Computed values

r2SCAN run on IrPb/a-ZrO2 stack (remark: a learned potential made the glass) finished: separated-electrode WF = 3.869 eV, work of separation with slabs frozen at the interface geometry = 0.190 J/m^2
r2SCAN+rVV10 run on monoclinic CuAl(11-2) on hexagonal Ti3Se4(10-10) finished: smallest cross-interface atomic separation = 2.41 Å